Computed values

| Compound | System | Theory | Remark | Result |
|---|---|---|---|---|
| amorphous indium gallium zinc oxide with an atomic ratio of In:Ga:Zn = 5:1:6 | Zn atom (bonded to 4 O; to 5 O without the defect; 3.97 Å from the defect) at an O vacancy holding one H (charge +1; as H on metal; the missing O was bonded to 1 In, 1 Ga and 2 Zn; nearest metals Zn at 1.9 Å, In at 2.0 Å, Ga at 2.9 Å, Zn at 3.5 Å and Zn at 3.6 Å) | LAK on r2SCAN geometries | such values missed their lab check; a learned potential made the glass; includes a lasting rearrangement of the glass | ⁶⁷Zn NMR quadrupolar coupling parameter C_Q 26.5 MHz |
| glassy InGaZnO4 | Zn atom (bonded to 5 O; 3.87 Å from the defect) at an O vacancy (charge +2; the missing O was bonded to 2 In, 1 Ga and 1 Zn; nearest metals Zn at 2.5 Å, In at 2.5 Å, Ga at 2.7 Å, In at 2.8 Å and Zn at 3.1 Å) | LAK on r2SCAN geometries | such values missed their lab check; a learned potential made the glass | ⁶⁷Zn NMR quadrupolar coupling parameter C_Q 39.7 MHz |
| amorphous indium gallium zinc oxide with an atomic ratio of In:Ga:Zn = 2:1:2 | Zn atom (bonded to 4 O at 1.94 to 2.06 Å), quenched sample no. 3, free of defects | r2SCAN with semicore states | such values missed their lab check; a learned potential made the glass | ⁶⁷Zn NMR quadrupolar coupling parameter C_Q 21.5 MHz |
| non-crystalline Ga-Zn oxide of metal composition Ga:Zn = 1:1 | Zn atom (bonded to 4 O; 3.12 Å from the defect) at an O vacancy holding two H (charge 0; as two H on metals; the missing O was bonded to 2 Ga and 1 Zn; nearest metals Ga at 1.8 Å, Zn at 1.9 Å, Ga at 2.2 Å, Zn at 3.2 Å and Ga at 3.2 Å) | LAK on r2SCAN geometries | such values missed their lab check; a learned potential made the glass; the sign means little, as η is near 1 | ⁶⁷Zn NMR quadrupolar coupling parameter C_Q 22.6 MHz |
| non-crystalline Ga-Zn oxide of metal composition Ga:Zn = 1:5 | Zn atom (bonded to 4 O; 3.84 Å from the defect) at an O vacancy (charge 0; the missing O was bonded to 4 Zn; nearest metals Zn at 1.6 Å, Zn at 1.7 Å, Zn at 1.7 Å, Zn at 1.9 Å and Zn at 3.7 Å) | LAK on r2SCAN geometries | such values missed their lab check; a learned potential made the glass | ⁶⁷Zn NMR quadrupolar coupling parameter C_Q 21.0 MHz |
| amorphous In-Ga-Zn oxide (In:Ga:Zn = 1:1:2) | Zn atom (neighbours O at 1.83, 1.91 and 2.20 Å; H at 1.65 Å; nearest metal Ga at 2.74 Å; 1.65 Å from the defect) at an O vacancy holding one H (charge +1; as H on metal; the missing O was bonded to 1 In and 3 Zn; nearest metals Zn at 1.8 Å, In at 2.1 Å, Zn at 2.3 Å, Zn at 2.5 Å and Zn at 3.6 Å) | r2SCAN meta-GGA | such values missed their lab check; a learned potential made the glass | ⁶⁷Zn NMR quadrupolar coupling parameter C_Q 33.0 MHz; quadrupolar asymmetry parameter η_Q 0.79 |
| amorphous indium gallium zinc oxide with an atomic ratio of In:Ga:Zn = 5:1:3 | Zn atom (bonded to 4 O; 3.58 Å from the defect) at an O vacancy holding one H (charge -1; as H on metal; the missing O was bonded to 2 In, 1 Ga and 1 Zn; nearest metals Ga at 2.0 Å, In at 2.2 Å, In at 2.2 Å, Zn at 2.3 Å and In at 3.4 Å) | r2SCAN meta-GGA | such values missed their lab check; a learned potential made the glass; it may ionize in a larger cell; metals trap two of the electrons, and in HSE06 such forms are almost never as stable as charge +1 | ⁶⁷Zn NMR quadrupolar coupling parameter C_Q 28.7 MHz; quadrupolar asymmetry parameter η_Q 0.29 |
| non-crystalline In-Zn oxide of metal composition In:Zn = 1:3 | Zn atom (bonded to 4 O; 3.72 Å from the defect) at an O vacancy (charge 0; the missing O was bonded to 2 In and 2 Zn; nearest metals Zn at 1.6 Å, Zn at 1.8 Å, In at 1.9 Å, In at 2.8 Å and Zn at 2.9 Å) | HSE06 on r2SCAN geometries | such values missed their lab check; a learned potential made the glass | ⁶⁷Zn NMR quadrupolar coupling parameter C_Q -19.5 MHz |
| amorphous indium gallium zinc oxide with an atomic ratio of In:Ga:Zn = 1:3:2 | Zn atom (bonded to 4 O; 3.65 Å from the defect) at interstitial H (charge +1; as a hydroxyl; nearest metals Zn at 2.2 Å, Zn at 2.4 Å, Ga at 2.4 Å, Zn at 2.5 Å and Zn at 2.5 Å) | HSE06 on r2SCAN geometries | such values missed their lab check; a learned potential made the glass | ⁶⁷Zn NMR quadrupolar coupling parameter C_Q 21.4 MHz |
| amorphous indium gallium zinc oxide with an atomic ratio of In:Ga:Zn = 1:1:4 | Zn atom (bonded to 4 O; 2.42 Å from the defect) at interstitial H (charge -1; as a hydroxyl; nearest metals Zn at 2.2 Å, Zn at 2.4 Å, Zn at 2.4 Å, Ga at 2.6 Å and In at 2.9 Å) | r2SCAN meta-GGA | such values missed their lab check; a learned potential made the glass; it may ionize in a larger cell; metals trap two of the electrons, and in HSE06 such forms are almost never as stable as charge +1 | ⁶⁷Zn NMR quadrupolar coupling parameter C_Q 10.0 MHz; quadrupolar asymmetry parameter η_Q 0.46 |
| amorphous In-Ga-Zn oxide (In:Ga:Zn = 1:3:6) | Zn atom (bonded to 4 O at 1.90 to 2.07 Å), defect-free, quenched sample 4 | r2SCAN meta-GGA | such values missed their lab check; a learned potential made the glass; the sign means little, as η is near 1 | ⁶⁷Zn NMR quadrupolar coupling parameter C_Q 21.1 MHz; quadrupolar asymmetry parameter η_Q 0.94 |
| amorphous indium gallium zinc oxide with an atomic ratio of In:Ga:Zn = 3:1:2 | Zn atom (bonded to 5 O; 3.35 Å from the defect) at interstitial H (charge -1; as H on metal; nearest metals Zn at 1.7 Å, In at 1.9 Å, In at 2.8 Å, Zn at 3.0 Å and Zn at 3.2 Å) | HSE06 on r2SCAN geometries | such values missed their lab check; a learned potential made the glass; usually not the lowest form at this charge; includes a lasting rearrangement of the glass | ⁶⁷Zn NMR quadrupolar coupling parameter C_Q 26.1 MHz |
| amorphous indium gallium zinc oxide with an atomic ratio of In:Ga:Zn = 2:2:1 | Zn atom (bonded to 4 O; 2.58 Å from the defect) at interstitial H (charge +1; as a hydroxyl; nearest metals Ga at 2.4 Å, Zn at 2.6 Å, In at 2.7 Å, Ga at 2.8 Å and In at 2.9 Å) | HSE06 on r2SCAN geometries | such values missed their lab check; a learned potential made the glass | ⁶⁷Zn NMR quadrupolar coupling parameter C_Q -37.4 MHz |
| amorphous Ga-Zn oxide (Ga:Zn = 2:1) | Zn atom (bonded to 4 O at 1.93 to 2.05 Å), defect-free, quenched sample 1 | r2SCAN meta-GGA | such values missed their lab check; a learned potential made the glass | ⁶⁷Zn NMR quadrupolar coupling parameter C_Q -25.1 MHz; quadrupolar asymmetry parameter η_Q 0.81 |
| amorphous indium gallium zinc oxide with an atomic ratio of In:Ga:Zn = 1:4:1 | Zn atom (bonded to 4 O; to 5 O without the defect; 3.23 Å from the defect) at an O vacancy holding one H (charge -1; as H on metal; the missing O was bonded to 3 Ga; nearest metals Ga at 1.8 Å, Ga at 2.0 Å, Ga at 2.3 Å, In at 2.8 Å and Ga at 2.9 Å) | LAK on r2SCAN geometries | such values missed their lab check; a learned potential made the glass; metals trap two of the electrons, and in HSE06 such forms are almost never as stable as charge +1; includes a lasting rearrangement of the glass | ⁶⁷Zn NMR quadrupolar coupling parameter C_Q 18.3 MHz |
| non-crystalline Ga-Zn oxide of metal composition Ga:Zn = 5:1 | Zn atom (bonded to 4 O; 3.14 Å from the defect) at an O vacancy holding two H (charge +2; as one H on metal and a hydroxyl; the missing O was bonded to 3 Ga; nearest metals Ga at 1.8 Å, Ga at 1.9 Å, Ga at 2.2 Å, Ga at 3.4 Å and Ga at 3.7 Å) | HSE06 on r2SCAN geometries | such values missed their lab check; a learned potential made the glass | ⁶⁷Zn NMR quadrupolar coupling parameter C_Q 22.5 MHz |
| non-crystalline In-Zn oxide of metal composition In:Zn = 5:1 | Zn atom (bonded to 4 O at 1.88 to 2.14 Å), quenched sample no. 2, free of defects | HSE06 on r2SCAN geometries | such values missed their lab check; a learned potential made the glass; the sign means little, as η is near 1 | ⁶⁷Zn NMR quadrupolar coupling parameter C_Q -24.1 MHz |
| amorphous In-Zn oxide (In:Zn = 1:1) | Zn atom (bonded to 4 O; to 5 O without the defect; 2.53 Å from the defect) at an O vacancy (charge +2; the missing O was bonded to 3 In and 2 Zn; nearest metals In at 2.0 Å, In at 2.4 Å, Zn at 2.5 Å, Zn at 2.7 Å and In at 2.7 Å) | LAK on r2SCAN geometries | such values missed their lab check; a learned potential made the glass | ⁶⁷Zn NMR quadrupolar coupling parameter C_Q 12.0 MHz |
| non-crystalline Ga-Zn oxide of metal composition Ga:Zn = 1:2 | Zn atom (bonded to 3 O and 1 H; to 4 O without the defect; 1.72 Å from the defect) at interstitial H (charge -1; as H on metal; nearest metals Zn at 1.7 Å, Zn at 1.7 Å, Zn at 2.8 Å, Ga at 2.8 Å and Zn at 3.1 Å) | LAK on r2SCAN geometries | such values missed their lab check; a learned potential made the glass; usually not the lowest form at this charge; the sign means little, as η is near 1 | ⁶⁷Zn NMR quadrupolar coupling parameter C_Q -18.4 MHz |
| non-crystalline In-Zn oxide of metal composition In:Zn = 1:5 | Zn atom (bonded to 4 O at 1.98 to 2.04 Å), quenched sample no. 1, free of defects | r2SCAN with semicore states | such values missed their lab check; a learned potential made the glass | ⁶⁷Zn NMR quadrupolar coupling parameter C_Q -18.7 MHz |